Relaxed structures from a DFT study of an O vacancy near the interface of amorphous Al2O3 on bixbyite In2O3(001)

They can include metastable forms and reference structures, such as a clean host or a free molecule. Learned potentials proposed many of the starting structures, and made any amorphous part.

A periodic cell (Al44In48O137, charge +2), relaxed in r2SCAN:
229
Lattice="10.1571 0 0 0 10.1571 0 0 0 26.5713" pbc="T T T"
O 6.414 3.994 0.119
O 1.88 4.342 0.24
O 3.858 9.425 0.345
In 2.651 7.738 0.967
In 7.84 2.673 1.116
In 0.054 4.901 1.12
In 0.183 9.822 1.087
In 7.596 7.729 1.164
In 5.269 0.535 1.252
In 2.681 2.702 1.293
In 5.355 5.407 1.312
O 9.291 1.235 2.088
O 1.195 6.396 2.117
O 6.301 9.072 2.13
O 4.167 3.996 2.221
O 3.997 6.765 2.346
O 1.701 9.144 2.394
O 8.704 4.109 2.475
O 6.796 6.323 2.538
O 9.068 8.639 2.463
O 3.656 1.288 2.558
O 6.481 1.719 2.615
O 1.338 3.616 2.685
In 7.811 0.112 3.336
In 2.647 5.22 3.337
In 9.955 2.654 3.706
In 0.476 7.736 3.654
In 5.508 7.751 3.689
In 4.915 2.66 3.78
In 2.65 0.131 4.016
In 7.789 5.215 4.085
O 1.346 1.694 4.835
O 6.44 3.67 4.832
O 9.101 6.803 4.803
O 3.993 8.717 4.762
O 8.73 1.26 4.875
O 3.659 4.129 4.908
O 1.723 6.351 4.877
O 6.779 9.184 4.854
O 6.317 6.434 5.244
O 1.236 9.098 5.205
O 4.092 1.328 5.281
O 9.207 4.026 5.263
In 0.154 0.493 6.236
In 2.686 2.704 6.237
In 7.774 2.697 6.247
In 0.157 5.584 6.235
In 2.669 7.776 6.227
In 7.755 7.782 6.219
In 5.228 9.972 6.22
In 5.219 4.9 6.253
O 6.333 1.372 7.197
O 1.274 4.053 7.212
O 4.103 6.447 7.206
O 9.182 9.124 7.184
O 3.642 9.213 7.545
O 1.718 1.287 7.585
O 9.12 1.736 7.649
O 6.807 4.14 7.569
O 8.737 6.369 7.556
O 6.417 8.762 7.626
O 4.03 3.67 7.68
O 1.342 6.819 7.654
In 7.753 0.181 8.409
In 2.695 5.255 8.442
In 0.504 2.717 8.766
In 5.59 2.733 8.793
In 4.871 7.811 8.752
In 9.957 7.798 8.762
In 2.695 0.191 9.105
In 7.779 5.269 9.101
O 6.43 6.862 9.846
O 4.033 1.764 9.939
O 9.135 3.689 9.883
O 1.335 8.786 9.874
O 8.726 9.238 9.945
O 6.82 1.314 9.961
O 1.724 4.155 9.992
O 3.652 6.401 9.982
O 6.393 4.099 10.331
O 9.202 6.462 10.34
O 4.106 9.184 10.319
O 1.27 1.392 10.361
In 5.222 0.569 11.317
In 2.695 2.726 11.334
In 7.821 2.753 11.297
In 0.155 4.908 11.303
In 5.283 5.666 11.294
In 2.691 7.846 11.271
In 7.739 7.825 11.286
In 0.117 10.029 11.281
O 4.155 4.101 12.157
O 1.246 6.466 12.329
O 6.292 9.182 12.259
O 9.236 1.416 12.413
O 6.821 6.422 12.633
O 1.671 9.205 12.625
O 6.46 1.855 12.651
O 8.8 4.158 12.685
O 4.039 6.981 12.728
O 9.107 8.799 12.655
O 3.652 1.373 12.846
O 1.393 3.682 12.774
In 7.721 0.185 13.418
In 2.747 5.333 13.363
In 4.974 2.85 13.809
In 0.408 7.757 13.802
In 10.051 2.791 13.97
In 5.519 7.86 13.952
In 2.539 0.102 14.158
In 7.921 5.381 14.162
O 3.86 4.35 14.791
O 8.941 7.039 14.937
O 6.982 9.068 14.894
O 6.793 3.682 15.068
O 8.767 1.214 15.217
O 5.8 1.422 15.247
O 1.258 1.495 15.204
O 2.112 6.376 15.22
O 4.085 9.333 15.171
O 6.125 6.27 15.272
O 9.42 4.214 15.43
O 1.107 8.982 15.419
Al 7.318 2.105 15.788
Al 7.993 8.158 15.947
Al 0.029 0.228 16.128
Al 4.728 0.453 16.206
Al 6.042 4.827 16.22
Al 3.134 5.061 16.26
O 1.688 4.013 16.538
Al 1.752 7.449 16.631
Al 0.128 4.877 16.806
O 3.596 1.68 16.901
Al 1.893 2.236 16.871
O 9.144 9.117 16.939
O 4.665 4.213 17.098
O 0.231 6.603 17.287
O 7.488 4.959 17.376
O 7.018 7.708 17.354
O 3.092 6.368 17.53
O 0.612 1.154 17.579
O 7.396 2.147 17.575
O 5.674 10.081 17.556
O 1.481 8.661 17.981
Al 4.084 3.036 18.317
Al 9.884 8.149 18.338
Al 8.033 3.595 18.411
Al 7.449 6.389 18.376
Al 5.863 8.532 18.45
O 9.798 4.077 18.464
Al 6.603 0.918 18.731
O 2.317 2.888 18.679
O 4.215 8.243 18.997
Al 3.917 6.39 19.169
O 5.921 6.475 19.223
Al 0.749 0.718 19.296
Al 2.591 8.76 19.325
O 5.042 1.858 19.437
O 8.751 6.99 19.435
O 4.181 4.512 19.496
Al 1.023 3.62 19.597
O 6.854 9.454 19.572
O 9.759 9.509 19.649
O 6.929 3.913 19.721
O 2.449 0.3 19.817
O 7.747 1.463 20.116
O 2.122 7.266 20.107
O 0.243 2.151 20.246
Al 5.918 5.238 20.565
Al 8.229 9.795 20.676
Al 3.926 0.986 20.788
Al 6.391 2.553 20.896
O 1.86 4.691 20.895
Al 3.621 4.159 21.137
O 4.309 6.222 21.139
Al 8.455 6.792 21.233
Al 9.095 2.191 21.521
Al 1.5 6.39 21.456
O 3.035 2.476 21.617
O 5.325 3.911 21.718
O 7.214 5.684 21.698
O 5.489 1.185 21.753
O 7.81 8.36 21.805
O 3.729 9.394 21.754
O 9.958 6.13 21.927
O 9.095 0.483 22.059
O 7.656 2.954 22.11
Al 4.01 7.633 22.165
O 0.086 3.292 22.493
Al 1.65 2.486 22.772
O 2.4 7.189 22.797
O 1.455 0.725 22.87
Al 6.872 4.203 23.115
Al 2.952 9.998 23.208
Al 9.905 4.89 23.314
Al 6.882 8.286 23.37
Al 10.094 10.109 23.402
Al 5.691 1.158 23.496
O 5.167 7.703 23.506
O 0.093 8.444 23.921
O 6.867 10.007 23.998
O 4.063 0.846 24.113
O 8.4 4.683 24.127
O 6.111 2.714 24.155
O 6.096 5.387 24.159
O 0.983 5.67 24.356
O 1.696 3.041 24.468
O 7.899 7.383 24.456
Al 1.734 7.59 24.55
O 2.497 9.223 24.658
O 9.5 1.002 24.76
Al 4.798 6.314 24.908
O 4.054 4.5 25.136
Al 2.31 4.767 25.208
Al 7.457 5.787 25.262
Al 7.91 0.351 25.382
Al 9.397 7.773 25.418
O 3.099 6.711 25.476
Al 0.469 2.23 25.562
Al 5.215 3.22 25.582
Al 3.203 0.411 25.749
O 5.983 6.685 26.295
O 0.856 7.945 26.272
O 8.61 9.153 26.318
O 4.178 1.961 26.425
O 1.569 1.117 26.499
O 6.909 1.17 26.502
O 9.549 3.201 26.509
O 8.77 6.311 26.523

A periodic cell (Al44In48O137), relaxed in r2SCAN:
229
Lattice="10.1571 0 0 0 10.1571 0 0 0 26.5713" pbc="T T T"
O 9.563 3.183 0.015
O 6.531 3.995 0.146
O 1.954 4.543 0.236
O 3.856 9.409 0.325
In 2.637 7.715 0.928
In 0.076 4.936 1.053
In 7.584 7.711 1.142
In 0.197 9.792 1.083
In 7.858 2.661 1.157
In 2.7 2.793 1.198
In 5.294 5.39 1.192
In 5.253 0.526 1.255
O 9.297 1.208 2.106
O 1.168 6.413 2.138
O 6.293 9.064 2.129
O 4.188 4.002 2.231
O 3.979 6.758 2.302
O 1.707 9.126 2.413
O 3.636 1.314 2.535
O 8.741 4.119 2.49
O 6.751 6.294 2.504
O 9.054 8.623 2.467
O 6.479 1.7 2.634
O 1.361 3.607 2.655
In 7.81 0.092 3.33
In 2.638 5.22 3.304
In 9.97 2.66 3.681
In 0.468 7.736 3.655
In 5.495 7.722 3.651
In 4.897 2.655 3.76
In 2.646 0.134 3.983
In 7.772 5.207 4.049
O 3.991 8.7 4.745
O 1.338 1.69 4.831
O 6.428 3.658 4.825
O 9.09 6.791 4.802
O 6.773 9.164 4.849
O 8.73 1.252 4.87
O 3.641 4.123 4.905
O 1.72 6.336 4.878
O 6.305 6.42 5.23
O 1.238 9.095 5.209
O 4.081 1.314 5.274
O 9.197 4.016 5.261
In 0.144 0.485 6.223
In 2.675 2.692 6.225
In 7.767 2.683 6.228
In 5.208 4.884 6.236
In 0.145 5.571 6.223
In 2.663 7.763 6.213
In 7.742 7.763 6.207
In 5.219 9.95 6.2
O 6.325 1.35 7.178
O 1.261 4.04 7.21
O 4.093 6.43 7.197
O 9.172 9.109 7.174
O 3.633 9.197 7.539
O 1.709 1.273 7.583
O 9.109 1.721 7.645
O 6.793 4.119 7.559
O 8.725 6.354 7.554
O 1.33 6.809 7.648
O 6.403 8.741 7.621
O 4.016 3.653 7.673
In 7.745 0.159 8.401
In 2.679 5.239 8.436
In 0.493 2.699 8.765
In 5.571 2.703 8.775
In 4.857 7.79 8.751
In 9.947 7.784 8.759
In 2.678 0.167 9.104
In 7.764 5.249 9.093
O 6.416 6.833 9.84
O 6.794 1.287 9.938
O 4.013 1.74 9.932
O 9.118 3.672 9.87
O 1.327 8.761 9.886
O 8.722 9.217 9.937
O 1.712 4.13 9.989
O 3.632 6.384 9.967
O 6.365 4.071 10.309
O 9.193 6.44 10.332
O 4.09 9.158 10.315
O 1.253 1.369 10.358
In 5.195 0.542 11.323
In 2.678 2.692 11.348
In 7.792 2.723 11.276
In 0.144 4.892 11.306
In 5.255 5.622 11.286
In 2.682 7.83 11.3
In 7.731 7.8 11.283
In 0.121 10.001 11.304
O 4.136 4.053 12.175
O 6.287 9.148 12.228
O 1.239 6.443 12.342
O 9.188 1.387 12.374
O 6.425 1.831 12.621
O 6.809 6.379 12.615
O 9.102 8.775 12.649
O 8.763 4.133 12.651
O 4.032 6.895 12.688
O 1.689 9.207 12.661
O 3.625 1.331 12.85
O 1.37 3.667 12.768
In 7.681 0.154 13.419
In 2.738 5.292 13.395
In 4.937 2.778 13.837
In 0.418 7.755 13.812
In 9.994 2.753 13.929
In 5.514 7.772 13.932
In 7.892 5.337 14.165
In 2.556 0.099 14.28
O 3.895 4.333 14.831
O 8.942 7.003 14.898
O 6.984 8.99 14.87
O 4.162 9.089 15.004
O 1.076 1.457 15.101
O 6.737 3.605 15.066
O 8.69 1.151 15.192
O 5.809 1.295 15.178
O 2.122 6.324 15.242
O 6.126 6.188 15.267
O 9.374 4.194 15.365
O 1.118 8.949 15.441
Al 7.268 2.035 15.779
Al 8.003 8.106 15.933
Al 4.778 0.209 16.065
Al 10.145 0.21 16.099
Al 6.011 4.753 16.233
O 3.348 1.218 16.299
Al 3.104 4.992 16.298
O 1.651 3.931 16.445
Al 1.732 7.368 16.67
Al 1.915 2.138 16.757
Al 0.093 4.813 16.751
O 9.136 9.088 16.913
O 4.646 4.11 17.158
O 0.19 6.54 17.247
O 7.057 7.65 17.34
O 7.473 4.895 17.358
O 0.609 1.126 17.544
O 7.352 2.107 17.543
O 5.663 9.996 17.509
O 3.047 6.265 17.589
O 1.444 8.583 17.999
Al 9.847 8.13 18.332
Al 8.02 3.523 18.41
O 9.794 3.988 18.365
Al 7.465 6.322 18.373
O 2.426 2.822 18.514
Al 5.873 8.441 18.464
Al 4.154 3.236 18.599
Al 6.548 0.875 18.698
O 4.185 8.245 18.919
O 5.942 6.501 19.198
Al 0.718 0.709 19.277
Al 3.818 6.443 19.298
Al 2.583 8.769 19.315
O 5.039 1.843 19.361
O 8.773 6.964 19.418
Al 1.085 3.582 19.454
O 6.838 9.431 19.56
O 9.726 9.514 19.621
O 6.913 3.942 19.698
O 4.194 4.599 19.714
O 2.407 0.296 19.784
O 7.716 1.462 20.033
O 2.194 7.242 20.105
O 0.268 2.179 20.204
O 1.811 4.681 20.633
Al 5.878 5.311 20.61
Al 8.218 9.862 20.659
Al 3.907 1.09 20.786
Al 6.494 2.58 20.897
O 4.436 6.435 21.152
Al 8.502 6.82 21.228
Al 3.596 4.055 21.445
Al 1.571 6.292 21.439
Al 9.294 2.285 21.627
O 5.554 1.224 21.732
O 7.254 5.718 21.688
O 5.426 3.925 21.769
O 7.854 8.402 21.791
O 3.728 9.481 21.761
O 10.006 6.165 21.937
O 9.155 0.546 22.036
O 7.773 2.99 22.084
Al 4.011 7.738 22.219
O 0.19 3.392 22.59
O 2.376 7.261 22.748
O 1.474 0.972 22.95
Al 1.846 2.81 22.99
O 2.834 4.361 23.033
Al 6.898 4.227 23.083
Al 2.943 0.023 23.166
Al 6.923 8.307 23.349
Al 10.146 0.054 23.409
Al 9.933 4.987 23.363
Al 5.723 1.188 23.478
O 5.207 7.763 23.54
O 0.106 8.538 23.922
O 6.889 10.026 23.988
O 4.103 0.916 24.129
O 8.41 4.697 24.127
O 6.158 2.733 24.166
O 6.096 5.394 24.151
O 7.945 7.381 24.42
O 0.896 5.821 24.477
Al 1.75 7.64 24.468
O 2.504 9.3 24.581
O 1.659 3.034 24.743
O 9.472 1.015 24.796
Al 4.844 6.372 24.905
Al 2.404 4.793 25.083
Al 7.481 5.799 25.243
Al 7.901 0.333 25.396
O 3.134 6.771 25.353
Al 9.442 7.771 25.39
O 4.196 4.593 25.549
Al 0.431 2.176 25.642
Al 5.312 3.217 25.634
Al 3.207 0.412 25.739
O 6.048 6.736 26.283
O 0.882 8.036 26.287
O 8.602 9.129 26.317
O 4.212 1.955 26.439
O 6.909 1.162 26.522
O 8.798 6.324 26.515
O 1.568 1.079 26.559

A periodic cell (Al44In48O137, charge +1, net moment 1 μB), relaxed in r2SCAN:
229
Lattice="10.1571 0 0 0 10.1571 0 0 0 26.5713" pbc="T T T"
O 6.449 3.999 0.094
O 1.938 4.465 0.33
O 3.852 9.399 0.269
In 2.649 7.725 0.961
In 7.831 2.662 1.134
In 0.201 9.81 1.101
In 5.251 0.509 1.226
In 0.054 4.902 1.154
In 7.612 7.711 1.169
In 2.697 2.71 1.259
In 5.363 5.39 1.307
O 9.291 1.221 2.08
O 1.179 6.412 2.133
O 6.294 9.055 2.108
O 4.188 3.973 2.213
O 3.997 6.748 2.322
O 1.719 9.132 2.392
O 3.654 1.274 2.526
O 8.7 4.095 2.489
O 6.802 6.306 2.533
O 9.073 8.631 2.465
O 6.474 1.696 2.599
O 1.346 3.594 2.68
In 7.807 0.098 3.33
In 2.648 5.207 3.324
In 9.961 2.637 3.706
In 0.478 7.732 3.67
In 5.508 7.734 3.681
In 4.919 2.641 3.77
In 2.659 0.121 4.005
In 7.79 5.199 4.092
O 1.352 1.677 4.83
O 6.443 3.649 4.829
O 9.103 6.785 4.804
O 3.994 8.701 4.752
O 6.78 9.165 4.842
O 8.733 1.241 4.869
O 3.662 4.114 4.897
O 1.73 6.33 4.879
O 6.317 6.418 5.238
O 1.246 9.085 5.204
O 4.096 1.312 5.266
O 9.216 4.007 5.266
In 0.16 0.476 6.231
In 2.691 2.689 6.228
In 7.78 2.678 6.242
In 5.221 4.882 6.245
In 0.166 5.563 6.234
In 2.677 7.758 6.223
In 7.759 7.764 6.212
In 5.233 9.956 6.209
O 6.335 1.354 7.19
O 1.283 4.036 7.219
O 4.111 6.429 7.207
O 9.188 9.105 7.174
O 3.652 9.198 7.539
O 1.728 1.271 7.58
O 9.127 1.718 7.646
O 6.811 4.122 7.567
O 8.745 6.35 7.554
O 6.424 8.744 7.619
O 4.033 3.65 7.676
O 1.354 6.8 7.657
In 7.761 0.161 8.395
In 2.704 5.235 8.44
In 4.882 7.793 8.741
In 9.965 7.781 8.749
In 0.515 2.697 8.76
In 5.596 2.715 8.782
In 2.71 0.18 9.095
In 7.789 5.247 9.092
O 6.439 6.835 9.836
O 9.151 3.679 9.873
O 1.345 8.773 9.864
O 8.732 9.218 9.932
O 6.833 1.296 9.95
O 4.045 1.757 9.952
O 1.742 4.137 10.012
O 3.665 6.375 9.987
O 6.397 4.072 10.338
O 9.214 6.446 10.341
O 4.116 9.166 10.312
O 1.288 1.382 10.36
In 5.242 0.548 11.297
In 2.703 2.707 11.348
In 7.846 2.728 11.277
In 0.181 4.901 11.297
In 5.289 5.641 11.282
In 2.695 7.829 11.255
In 7.745 7.799 11.266
In 0.128 10.012 11.253
O 4.158 4.092 12.209
O 6.307 9.157 12.232
O 1.27 6.446 12.332
O 9.263 1.396 12.389
O 6.488 1.825 12.639
O 6.816 6.387 12.628
O 9.108 8.785 12.632
O 1.677 9.194 12.616
O 8.849 4.127 12.669
O 4.038 6.978 12.725
O 1.459 3.674 12.843
O 3.668 1.364 12.868
In 7.743 0.159 13.398
In 2.784 5.342 13.404
In 5.003 2.84 13.774
In 0.398 7.747 13.764
In 5.525 7.859 13.911
In 10.088 2.736 13.953
In 7.955 5.348 14.13
In 2.555 0.063 14.16
O 4.154 4.595 14.866
O 8.947 7.004 14.883
O 6.96 9.07 14.87
O 6.765 3.717 14.97
O 8.767 1.198 15.166
O 1.26 1.417 15.218
O 2.067 6.275 15.239
O 4.118 9.311 15.158
O 5.806 1.465 15.252
O 6.271 6.405 15.345
O 9.374 4.1 15.436
O 1.123 8.909 15.415
Al 7.356 2.165 15.704
Al 7.882 8.033 15.89
Al 0.003 0.167 16.107
Al 5.859 4.839 16.056
Al 4.771 0.43 16.179
Al 3.127 5.017 16.308
O 1.71 3.921 16.467
Al 1.657 7.388 16.607
Al 0.14 4.802 16.749
O 9.079 9.049 16.831
O 3.598 1.575 16.93
Al 1.891 2.141 16.906
O 4.636 4.139 17.149
O 0.152 6.521 17.23
O 7.387 4.963 17.299
O 7.432 2.185 17.484
O 3.054 6.341 17.541
O 7.032 7.758 17.45
O 5.796 10.05 17.495
O 0.553 1.091 17.58
O 1.324 8.556 17.967
Al 8.035 3.642 18.306
Al 9.73 8.095 18.262
Al 4.067 2.978 18.393
O 9.801 4.042 18.387
Al 7.335 6.329 18.362
Al 5.776 8.507 18.437
Al 6.635 1 18.594
O 2.299 2.838 18.655
O 4.111 8.354 18.946
Al 3.796 6.376 19.208
O 5.798 6.508 19.219
Al 0.581 0.661 19.322
Al 2.438 8.739 19.279
O 5.119 1.749 19.415
O 8.666 6.923 19.407
Al 1.012 3.597 19.561
O 4.184 4.469 19.551
O 9.49 9.475 19.565
O 6.958 3.92 19.652
O 6.351 9.515 19.837
O 2.138 0.131 19.923
O 7.708 1.376 20.002
O 2.197 7.183 20.054
O 0.171 2.174 20.226
Al 5.896 5.199 20.529
Al 4.87 0.201 20.575
Al 8.117 9.849 20.73
O 1.801 4.717 20.751
Al 6.473 2.56 20.856
Al 3.636 4.222 21.238
O 4.288 6.129 21.224
Al 8.427 6.801 21.208
Al 1.468 6.354 21.391
Al 9.232 2.243 21.628
O 5.432 3.867 21.688
O 7.182 5.705 21.66
O 3.921 9.293 21.708
O 5.74 1.115 21.791
O 7.764 8.373 21.791
O 9.934 6.164 21.919
O 7.744 2.984 22.041
O 9.102 0.506 22.057
O 3.081 2.849 22.078
Al 4.011 7.544 22.241
O 0.137 3.356 22.572
O 2.355 7.174 22.735
O 1.457 0.828 22.887
Al 1.686 2.6 22.973
Al 3.003 10.126 23.032
Al 6.874 4.2 23.067
Al 9.9 4.951 23.339
Al 6.891 8.256 23.399
Al 10.127 10.136 23.406
Al 5.76 1.155 23.537
O 5.183 7.666 23.545
O 0.087 8.468 23.905
O 6.892 9.968 24.033
O 4.117 0.853 24.058
O 6.167 2.72 24.147
O 8.393 4.671 24.113
O 6.094 5.359 24.148
O 0.965 5.72 24.384
O 7.93 7.339 24.44
Al 1.747 7.632 24.495
O 2.548 9.246 24.467
O 1.646 3.097 24.655
O 9.493 1.007 24.766
Al 4.813 6.29 24.924
O 4.061 4.51 25.198
Al 2.309 4.83 25.266
Al 7.458 5.748 25.271
Al 7.93 0.32 25.409
O 3.104 6.726 25.414
Al 9.423 7.749 25.41
Al 0.437 2.202 25.625
Al 5.237 3.223 25.564
Al 3.213 0.383 25.665
O 0.9 7.982 26.23
O 6.003 6.669 26.289
O 8.63 9.121 26.319
O 4.187 1.947 26.381
O 1.575 1.075 26.482
O 6.913 1.158 26.496
O 8.791 6.299 26.52
O 9.552 3.201 26.558

A periodic cell (Al44In48O137, charge +1, net moment 1 μB), relaxed in r2SCAN:
229
Lattice="10.1571 0 0 0 10.1571 0 0 0 26.5713" pbc="T T T"
O 9.6 3.204 0.009
O 6.503 4.03 0.008
O 8.789 6.284 0.006
O 3.898 9.392 0.22
O 2.001 4.474 0.389
In 2.683 7.734 0.969
In 7.858 2.672 1.13
In 0.226 9.797 1.094
In 5.279 0.504 1.196
In 2.728 2.675 1.23
In 0.084 4.9 1.163
In 7.629 7.702 1.198
In 5.368 5.37 1.297
O 9.31 1.21 2.072
O 1.195 6.412 2.135
O 6.3 9.049 2.11
O 4.223 3.936 2.19
O 4.008 6.727 2.329
O 1.746 9.124 2.391
O 3.683 1.251 2.498
O 8.717 4.089 2.491
O 6.801 6.285 2.535
O 9.092 8.631 2.481
O 6.494 1.695 2.586
O 1.372 3.562 2.682
In 7.817 0.092 3.325
In 2.657 5.185 3.309
In 9.976 2.623 3.701
In 0.49 7.719 3.672
In 5.513 7.72 3.681
In 4.935 2.621 3.759
In 2.672 0.111 3.995
In 7.795 5.184 4.092
O 1.36 1.653 4.823
O 6.449 3.634 4.825
O 9.107 6.771 4.798
O 4 8.688 4.751
O 6.786 9.155 4.839
O 8.741 1.229 4.864
O 3.671 4.094 4.879
O 1.739 6.309 4.873
O 6.32 6.404 5.237
O 1.254 9.069 5.2
O 4.104 1.297 5.253
O 9.218 3.989 5.261
In 0.162 0.456 6.224
In 2.691 2.673 6.215
In 7.78 2.661 6.237
In 5.221 4.865 6.235
In 0.166 5.549 6.223
In 2.679 7.741 6.213
In 7.76 7.751 6.208
In 5.234 9.939 6.206
O 6.331 1.338 7.191
O 1.279 4.017 7.198
O 4.111 6.413 7.196
O 9.187 9.09 7.174
O 8.742 6.331 7.542
O 3.648 9.183 7.538
O 1.724 1.254 7.572
O 9.118 1.695 7.639
O 6.802 4.099 7.559
O 1.351 6.787 7.646
O 6.421 8.73 7.617
O 4.028 3.633 7.662
In 7.752 0.147 8.397
In 2.698 5.219 8.421
In 0.501 2.679 8.744
In 4.871 7.78 8.737
In 9.963 7.764 8.739
In 5.58 2.693 8.776
In 2.696 0.156 9.093
In 7.775 5.228 9.077
O 6.426 6.819 9.822
O 4.029 1.734 9.942
O 9.124 3.647 9.861
O 1.335 8.751 9.874
O 8.728 9.208 9.933
O 6.806 1.268 9.966
O 1.725 4.118 9.973
O 3.646 6.366 9.97
O 1.263 1.354 10.348
O 6.377 4.054 10.324
O 9.197 6.429 10.315
O 4.103 9.148 10.325
In 7.743 7.79 11.243
In 5.211 0.537 11.32
In 2.675 2.69 11.318
In 7.8 2.704 11.278
In 0.155 4.879 11.256
In 5.267 5.626 11.263
In 2.683 7.807 11.263
In 0.119 9.986 11.266
O 4.131 4.077 12.166
O 6.3 9.144 12.243
O 1.225 6.437 12.309
O 9.229 1.377 12.389
O 8.79 4.129 12.63
O 6.806 6.402 12.591
O 9.112 8.746 12.646
O 1.655 9.159 12.649
O 6.456 1.81 12.695
O 4.027 6.92 12.718
O 3.614 1.344 12.848
O 1.374 3.654 12.753
In 7.746 0.113 13.391
In 2.706 5.307 13.351
In 4.917 2.845 13.778
In 0.433 7.721 13.831
In 10.008 2.775 13.918
In 5.516 7.853 13.889
In 7.97 5.406 14.066
In 2.496 0.086 14.164
O 3.739 4.282 14.826
O 8.922 7.069 14.92
O 6.925 9.1 14.941
O 6.748 3.711 14.971
O 4.075 9.203 15.034
O 8.685 1.204 15.175
O 1.174 1.493 15.172
O 2.002 6.403 15.207
O 5.609 1.466 15.31
O 6.262 6.355 15.253
O 9.388 4.221 15.368
O 1.069 8.997 15.503
Al 7.207 2.11 15.65
Al 7.913 8.105 15.972
Al 4.711 0.238 16.138
Al 10.078 0.22 16.128
Al 6.211 4.914 16.175
Al 3.025 5.064 16.234
O 1.601 4.005 16.561
Al 1.603 7.474 16.691
Al 1.772 2.227 16.788
Al 10.155 4.87 16.811
O 3.305 1.183 16.924
O 9.07 9.117 16.971
O 4.801 4.409 17.075
O 0.099 6.593 17.292
O 7.247 2.191 17.399
O 7.59 4.935 17.409
O 7.02 7.657 17.441
O 2.908 6.334 17.489
O 0.456 1.202 17.568
O 5.553 9.96 17.591
O 1.422 8.582 18.196
Al 9.805 8.213 18.446
Al 8.06 3.373 18.49
O 9.779 3.997 18.47
Al 7.547 6.354 18.465
Al 6.587 0.914 18.581
O 2.34 2.807 18.625
Al 5.106 3.718 18.613
Al 5.861 8.423 18.625
Al 3.395 1.411 18.703
O 4.14 8.139 19.03
O 5.036 1.99 19.117
Al 3.491 6.438 19.13
Al 0.539 0.705 19.287
O 6.655 4.013 19.504
O 6.129 6.663 19.473
O 8.837 6.985 19.529
O 2.324 0.375 19.629
Al 1.057 3.592 19.554
O 4.119 4.779 19.571
O 6.831 9.579 19.572
O 7.781 1.806 19.716
Al 2.618 8.796 19.69
O 9.596 9.566 19.746
O 2.131 7.146 20.157
O 0.285 2.175 20.297
O 1.806 4.706 20.738
Al 5.893 5.442 20.746
Al 6.57 2.574 20.9
Al 7.91 9.984 20.932
Al 3.667 4.306 21.308
Al 8.458 6.881 21.307
O 4.325 6.068 21.518
Al 1.42 6.282 21.482
O 5.464 3.851 21.63
O 3.406 9.066 21.577
O 6.338 0.971 21.698
Al 9.35 2.329 21.696
O 7.258 5.728 21.79
O 7.887 3.2 21.91
O 7.731 8.411 21.889
O 9.915 6.151 22.039
O 9.077 0.622 22.117
O 3.113 2.907 22.098
Al 3.896 7.534 22.354
O 0.214 3.414 22.665
O 1.451 0.869 22.883
O 2.298 6.974 22.873
Al 2.982 10.106 22.93
Al 1.754 2.628 23.034
Al 6.948 4.223 23.093
Al 10.12 0.008 23.427
Al 5.879 1.091 23.39
Al 9.887 4.965 23.466
Al 6.871 8.23 23.483
O 5.139 7.714 23.601
O 4.207 0.78 23.867
O 0.074 8.491 23.926
O 6.205 2.689 24.044
O 6.92 9.929 24.106
O 8.388 4.607 24.212
O 6.092 5.348 24.156
O 2.558 9.254 24.421
O 7.929 7.275 24.481
Al 1.73 7.647 24.55
O 0.875 5.74 24.577
O 1.7 3.108 24.714
O 9.515 1.01 24.813
Al 4.809 6.294 24.931
O 4.066 4.517 25.185
Al 2.319 4.86 25.322
Al 7.952 0.311 25.446
Al 7.429 5.681 25.358
Al 9.417 7.718 25.431
Al 5.275 3.224 25.47
O 3.101 6.733 25.469
Al 3.288 0.364 25.584
Al 0.477 2.193 25.655
O 4.229 1.923 26.274
O 5.988 6.663 26.305
O 0.901 8.023 26.258
O 8.63 9.1 26.343
O 1.625 1.063 26.482
O 6.944 1.184 26.507
